DFT results

Within r2SCAN+rVV10, a Zr atom occupying a Nb lattice site in PtNb (space group P4/mmm, no. 123) (1 of 16 replaced) (remark: doubtful: it includes the strain energy of another functional's geometry) is found to have a ΔE_sub of -0.4 eV.
Within hybrid DFT (HSE06), Ni₂SrGe (space group P6₃/mmc, no. 194) is found to have a N(E) within ~0.4 eV of EF of 0.427 states/eV per atom.
Within LAK, a neutral Se vacancy in Cr₂S₃Se (space group P3m1, no. 156) (24-atom cell, chemical potentials of the pure elements) (remark: doubtful: it includes the strain energy of another functional's geometry) is found to have an E_form of -0.8 eV.
Within hybrid DFT (HSE06), a (010) slab of Al₃Ga₂P₃Sb₂ (space group Imm2, no. 44) (10.1 Å thin film) is found to have a mean NN distance of 2.417 Å, a slab thickness between the outermost nuclei of 8.421 Å and a shortest nearest-neighbor distance of 2.361 Å.
Within WC, ZnPtRhNb (space group I4̄m2, no. 119) is found to have a N(E) within ~0.4 eV of EF of 0.507 states/eV per atom.
A Zr atom occupying a W lattice site in C14 WBe₂ (space group P6₃/mmc, no. 194) (1 of 12 replaced) was studied in hybrid DFT (HSE06) (remark: doubtful: it includes the strain energy of another functional's geometry), where its ΔE_sub equals 1.5 eV.
The (010) surface of Sc3RhGaAl2Sn2 (space group Amm2) (17.9 Å film) was studied in rev-vdW-DF2, where its vacuum work function equals 3.8 eV.
A (100) slab of ZnHfMg (space group P4/nmm, no. 129) (6.4 Å thin film) was studied in BEEF-vdW, where its surface formation energy equals 1.4 J/m2.
Within DFT (PBEsol), NbEuNaKO₅ (space group P4/nmm, no. 129) is found to have a magnetization M of 0.7 μ_B/atom.
Within hybrid DFT (HSE06), a (100) slab of Ba₄AsBr₅ (space group Immm, no. 71) (4.9 Å thin film) is found to have a computed smallest valence-to-conduction band gap at the same k-point of 2.303 eV.
Within hybrid DFT (HSE06), a (100) slab of TaZrN₃ (space group Pnma, no. 62) (8.6 Å thin film) is found to have a computed band gap of 1.5 eV.
Bi₃CuO₆ (space group P2/m, no. 10) was studied in HSEsol, where its electron band mass equals 1.27 m_e.
Within DFT (r2SCAN), a neutral As vacancy in Nb4AlC2As (space group P-6m2) (32-atom cell) is found to have a N(E) within ~0.4 eV of EF of 0.400 states/eV per atom.
Ca2Ti3PbO10 (space group P-1) was studied in DFT (PBEsol), where its E_form equals -2.8 eV/atom.
Within PET-OMat-S (machine-learned potential), Ta4RhCo (space group P4/mcc) is found to have a Hill shear modulus of 64.10 GPa, a VRH Young's modulus of 175.1 GPa, a second-order elastic constant C11 of 310.9 GPa, a second-order elastic constant C12 of 203.9 GPa, a second-order elastic constant C13 of 145.3 GPa and a second-order elastic constant C33 of 345.5 GPa.
A film with its surfaces parallel to the (010) planes of Bi₅Sb₇ (approximately 13 Å in thickness, {11-20}-oriented in the parent hexagonal frame, tin in place of the outermost antimony) was studied in DFT (PBEsol), where its mean NN distance equals 2.982 Å, its vertical height h between the lowest and highest atoms equals 11.69 Å and its substituent–host NN distance in the slab equals 2.915 Å.
Ca4Ag2ZnGa (space group R-3m) was studied in MACE-MPA-0 (machine-learned potential), where its atomic volume equals 25 Å3/atom.
Tl₂K₄Rb₂SeCl₇ (space group P1, no. 1) (two widely spaced dopants) was studied in vdW-DF-cx, where its computed maximum bandgap in the neighbourhood of the Fermi energy equals 2.111 eV and its computed E_LUMO − E_HOMO equals 2.111 eV.
Cu₄Pd₁₁AgB₂ (space group Pm, no. 6) (near configuration) was studied in DFT (r2SCAN) (remark: doubtful: the cells may differ in a second way, such as a distortion that only some of them made, so their differences needn't come from the stated change), where its N(E) within ~0.4 eV of EF equals 0.420 states/eV per atom and its energy of the pair relative to the two isolated defects equals -0.254 eV.
Within PET-OMAD-S (machine-learned potential), Ge substituting for As in InB2P2As (space group P3m1) (1 in 4) is found to have a ΔE_sub of 0.3 eV.
Within DFT (PBEsol), the (110) surface of Ag2HgGeS2Se2 (space group Fmm2) (8.6 Å film) is found to have a surface formation energy of 0.5 J/m2.
Within hybrid DFT (HSE06), a B atom occupying a P lattice site in CuPN₂ (space group I4̄2d, no. 122) (1 of 8 replaced) is found to have a computed maximum bandgap in the neighbourhood of the Fermi energy of 2.271 eV, a computed E_LUMO − E_HOMO of 0.687 eV, a total spin magnetic moment of the cell of 2 μ_B and a largest local magnetic moment (spin contribution) of 0.504 μ_B.
Within DFT (r2SCAN), a Mn atom occupying a Fe lattice site (site 4 of 4) in Fe₈Mo₃Nb (space group P3m1, no. 156) (1 of 24 replaced) (remark: doubtful) is found to have a N(E) within ~0.4 eV of EF of 0.833 states/eV per atom, a spin polarization around the Fermi energy of -2.28 %, a total spin magnetic moment of the cell of 56.7 μ_B and a largest local magnetic moment (spin contribution) of 3.033 μ_B.
Neutral antisite Ge on the Co sublattice in CoRuTiGe (space group F4̄3m, no. 216) (32 atoms/cell) was studied in BEEF-vdW (remark: doubtful: the cells may be in different spin or electronic states, so their differences needn't come from the stated change), where its spin polarization around the Fermi energy equals 41.49 % and its total spin magnetic moment of the cell equals 7.001 μ_B.
Within HSE06+D3(BJ), a sheet of MnS2O6F2 (space group P-3) (3 layers) is found to have an electron band mass of 0.58 m_e.
Co₁₀RhRuMo₂W₂ (space group Imm2, no. 44) was studied in WC, where its magnetization M equals 0.1 μ_B/atom.
Ba2Pt6SnGe (space group C2/m) was studied in hybrid DFT (HSE06), where its N(E) within ~0.4 eV of EF equals 0.277 states/eV per atom.
CdZn₃SSeTe₂ (space group Amm2, no. 38) was studied in hybrid DFT (HSE06) (remark: doubtful: it includes the strain energy of another functional's geometry), where its energy relative to the composition-weighted average of Cd₄SSeTe₂ and Zn₄SSeTe₂ in their Amm2 forms equals 5.061 meV atom⁻¹.
Ti₂ZrCaO₇ (space group C2, no. 5) was studied in DFT (r2SCAN), where its computed maximum bandgap in the neighbourhood of the Fermi energy equals 4.194 eV and its computed E_LUMO − E_HOMO equals 4.194 eV.
A (100) slab of Al₄Nb₂La (space group I4/mmm, no. 139) (14.0 Å thin film) was studied in DFT (r2SCAN), where its surface formation energy equals 1.6 J/m2.
Within PET-OMat-S (machine-learned potential), a (010) slab of Ni₃PtCo₂ (space group Amm2, no. 38) (5.1 Å thin film) (remark: doubtful: the cells may differ in a second way, such as a distortion that only some of them made, so their differences needn't come from the stated change) is found to have a surface formation energy of 2.2 J/m2.
Within DFT (r2SCAN), neutral interstitial Al in Al₄CoFe₂ (space group I4/mmm, no. 139) (28-atom cell, chemical potentials of the pure elements) is found to have an E_form of -1.3 eV.